DFT results

Compound & Symmetry & Method & Mixing energy relative to MgAl$_{2}$O$_{4}$ and MgGa$_{2}$O$_{4}$ in the Fd$\bar{3}$m structure [meV/atom] \\
\hline
Ga$_{3}$AlMg$_{2}$O$_{8}$ & R$\bar{3}$m, #166 & RPA@r2SCAN & 9.060 \\